First-principles data

C₂Nb₆O₃Si [C2] by DFT-r2SCAN => mixing enthalpy with respect to Imm2 Nb₂OC and Imm2 Nb₂OSi 136.5 meV per atom